When WGeSi (C2/m, monoclinic) is calculated with GGA-PBEsol (remark: doubtful), the directionally averaged bare plasma frequency is 2.817 eV.
When ZnSc2InN (P4/mmm) (on the lattice of MgSc2InN) is calculated with r²SCAN (remark: doubtful), the directionally averaged bare plasma frequency is 2.935 eV, the intraband plasma frequency ωp (E ∥ c) is 2.831 eV and the ρλ figure of merit for c-axis transport is 34.86 10⁻¹⁶ Ω m².
When HfNi2P2 (P-3m1, trigonal) is calculated with r²SCAN, the directionally averaged bare plasma frequency is 5.393 eV, the intraband plasma energy for polarisation parallel to the basal plane is 5.256 eV, the intraband plasma frequency ωp (E ∥ c) is 5.656 eV, the ⟨ρλ⟩ (orientational average) is 8.193 10⁻¹⁶ Ω m², the in-plane ρ0 × λ (⊥ c) is 8.572 10⁻¹⁶ Ω m² and the ρλ figure of merit for c-axis transport is 7.527 10⁻¹⁶ Ω m².
When BaSi2 (barium disilicide) (I41/amd, tetragonal) is calculated with GGA-PBEsol (remark: doubtful), the directionally averaged bare plasma frequency is 2.948 eV, the intraband plasma energy for polarisation parallel to the basal plane is 3.150 eV and the intraband plasma frequency ωp (E ∥ c) is 2.494 eV.
When BeZn2 (I4/mmm) is calculated with GGA-PBEsol, the directionally averaged bare plasma frequency is 8.716 eV, the intraband plasma energy for polarisation parallel to the basal plane is 8.990 eV, the intraband plasma frequency ωp (E ∥ c) is 8.139 eV, the ⟨ρλ⟩ (orientational average) is 8.148 10⁻¹⁶ Ω m², the in-plane ρ0 × λ (⊥ c) is 7.665 10⁻¹⁶ Ω m² and the ρλ figure of merit for c-axis transport is 9.324 10⁻¹⁶ Ω m².
When Zn3Ge (Pm-3m, cubic) is calculated with GGA-PBEsol, the directionally averaged bare plasma frequency is 10.58 eV, the ⟨ρλ⟩ (orientational average) is 6.348 10⁻¹⁶ Ω m² and the ν_VRH is 0.459.
When BaAlGaSn2 (I-4m2, tetragonal) is calculated with GGA-PBEsol, the directionally averaged bare plasma frequency is 4.734 eV, the intraband plasma energy for polarisation parallel to the basal plane is 4.928 eV, the intraband plasma frequency ωp (E ∥ c) is 4.322 eV, the ⟨ρλ⟩ (orientational average) is 17.07 10⁻¹⁶ Ω m², the in-plane ρ0 × λ (⊥ c) is 16.15 10⁻¹⁶ Ω m² and the ρλ figure of merit for c-axis transport is 19.26 10⁻¹⁶ Ω m².
When MgScRhSn (F-43m, cubic) is calculated with GGA-PBEsol, the directionally averaged bare plasma frequency is 5.396 eV, the ⟨ρλ⟩ (orientational average) is 10.61 10⁻¹⁶ Ω m² and the ν_VRH is 0.410.
When PdB (P4/nmm, tetragonal) is calculated with GGA-PBEsol, the directionally averaged bare plasma frequency is 6.174 eV, the intraband plasma energy for polarisation parallel to the basal plane is 6.637 eV, the intraband plasma frequency ωp (E ∥ c) is 5.125 eV, the ⟨ρλ⟩ (orientational average) is 10.60 10⁻¹⁶ Ω m², the in-plane ρ0 × λ (⊥ c) is 9.806 10⁻¹⁶ Ω m² and the ρλ figure of merit for c-axis transport is 12.66 10⁻¹⁶ Ω m².
When RbSrMg4 (F-43m) (on the lattice of BaSrMg4) is calculated with GGA-PBEsol, the directionally averaged bare plasma frequency is 3.868 eV and the ⟨ρλ⟩ (orientational average) is 16.66 10⁻¹⁶ Ω m².
When MgAgSn (P63/mmc, hexagonal) is calculated with GGA-PBEsol, the directionally averaged bare plasma frequency is 7.021 eV, the intraband plasma energy for polarisation parallel to the basal plane is 6.386 eV, the intraband plasma frequency ωp (E ∥ c) is 8.145 eV, the ⟨ρλ⟩ (orientational average) is 10.40 10⁻¹⁶ Ω m², the in-plane ρ0 × λ (⊥ c) is 11.86 10⁻¹⁶ Ω m² and the ρλ figure of merit for c-axis transport is 8.342 10⁻¹⁶ Ω m².
When TaZr3Ga2 (Fmm2, orthorhombic) is calculated with r²SCAN, the directionally averaged bare plasma frequency is 3.558 eV and the ⟨ρλ⟩ (orientational average) is 14.77 10⁻¹⁶ Ω m².
We ran GGA-PBEsol on Ti3ZnC (Pm-3m, cubic) and found that its directionally averaged bare plasma frequency is 3.436 eV, its ⟨ρλ⟩ (orientational average) is 13.71 10⁻¹⁶ Ω m², its ν_VRH is 0.213, its polycrystalline longitudinal sound velocity is 7.753 km s⁻¹, its aggregate shear-wave velocity VS is 4.684 km s⁻¹ and its θD from the mean sound velocity is 639.8 K.
When PdAu3N (Pm-3m, cubic) is calculated with GGA-PBEsol, the directionally averaged bare plasma frequency is 2.527 eV, the ⟨ρλ⟩ (orientational average) is 38.61 10⁻¹⁶ Ω m², the ν_VRH is 0.405, the polycrystalline longitudinal sound velocity is 3.686 km s⁻¹, the aggregate shear-wave velocity VS is 1.471 km s⁻¹ and the θD from the mean sound velocity is 200.3 K.
We ran GGA-PBEsol on BaSr2CaPd (P4/mmm, tetragonal) (remark: doubtful) and found that its directionally averaged bare plasma frequency is 2.633 eV, its intraband plasma energy for polarisation parallel to the basal plane is 2.490 eV and its intraband plasma frequency ωp (E ∥ c) is 2.899 eV.
When Zr2AuAg (I4/mmm, tetragonal) (using the Zr2AuZn cell parameters) is calculated with r²SCAN (remark: doubtful), the directionally averaged bare plasma frequency is 6.596 eV and the intraband plasma energy for polarisation parallel to the basal plane is 6.814 eV.
We ran GGA-PBEsol on Y2Ta2GeSi (P4mm, tetragonal) and found that its directionally averaged bare plasma frequency is 3.126 eV, its intraband plasma frequency ωp (E ∥ c) is 3.059 eV, its ⟨ρλ⟩ (orientational average) is 13.57 10⁻¹⁶ Ω m², its in-plane ρ0 × λ (⊥ c) is 12.97 10⁻¹⁶ Ω m² and its ρλ figure of merit for c-axis transport is 14.96 10⁻¹⁶ Ω m².
When TiMo5 (P4/mmm, tetragonal) is calculated with GGA-PBEsol, the directionally averaged bare plasma frequency is 6.652 eV, the intraband plasma energy for polarisation parallel to the basal plane is 6.927 eV, the intraband plasma frequency ωp (E ∥ c) is 6.065 eV, the ⟨ρλ⟩ (orientational average) is 8.462 10⁻¹⁶ Ω m², the in-plane ρ0 × λ (⊥ c) is 7.967 10⁻¹⁶ Ω m² and the ρλ figure of merit for c-axis transport is 9.665 10⁻¹⁶ Ω m².
We ran GGA-PBEsol on Hf2Ge (I4/mcm, tetragonal) ([100] axis strained uniaxially by +4.5%) and found that its directionally averaged bare plasma frequency is 3.584 eV, its ⟨ρλ⟩ (orientational average) is 19.09 10⁻¹⁶ Ω m², its elastic strain energy is 24.44 meV/atom and its axial stress under uniaxial loading (tensile positive) is 9.032 GPa.
When PdIn2 (I4/mcm, tetragonal) is calculated with GGA-PBEsol, the directionally averaged bare plasma frequency is 6.463 eV, the intraband plasma energy for polarisation parallel to the basal plane is 6.839 eV, the intraband plasma frequency ωp (E ∥ c) is 5.638 eV, the ⟨ρλ⟩ (orientational average) is 11.45 10⁻¹⁶ Ω m², the in-plane ρ0 × λ (⊥ c) is 10.74 10⁻¹⁶ Ω m² and the ρλ figure of merit for c-axis transport is 13.18 10⁻¹⁶ Ω m².
We ran GGA-PBEsol on MgZr3C (Pm-3m) and found that its directionally averaged bare plasma frequency is 3.866 eV, its ⟨ρλ⟩ (orientational average) is 14.76 10⁻¹⁶ Ω m², its ν_VRH is 0.225, its polycrystalline longitudinal sound velocity is 6.646 km s⁻¹, its aggregate shear-wave velocity VS is 3.961 km s⁻¹ and its θD from the mean sound velocity is 490.1 K.
When CuZn2Ga (P4/mmm, tetragonal) is calculated with GGA-PBEsol, the directionally averaged bare plasma frequency is 8.913 eV, the intraband plasma energy for polarisation parallel to the basal plane is 9.716 eV, the intraband plasma frequency ωp (E ∥ c) is 7.036 eV, the ⟨ρλ⟩ (orientational average) is 7.773 10⁻¹⁶ Ω m², the in-plane ρ0 × λ (⊥ c) is 6.546 10⁻¹⁶ Ω m² and the ρλ figure of merit for c-axis transport is 12.43 10⁻¹⁶ Ω m².
We ran r²SCAN on BaMgZn (P4/nmm, tetragonal) and found that its directionally averaged bare plasma frequency is 4.081 eV, its intraband plasma energy for polarisation parallel to the basal plane is 4.812 eV, its intraband plasma frequency ωp (E ∥ c) is 1.911 eV, its ⟨ρλ⟩ (orientational average) is 16.87 10⁻¹⁶ Ω m², its in-plane ρ0 × λ (⊥ c) is 12.16 10⁻¹⁶ Ω m² and its ρλ figure of merit for c-axis transport is 74.80 10⁻¹⁶ Ω m².
We ran GGA-PBEsol on AgAl5 (P1, triclinic) (using the MgAl5 cell parameters) and found that its directionally averaged bare plasma frequency is 9.578 eV and its ⟨ρλ⟩ (orientational average) is 6.804 10⁻¹⁶ Ω m².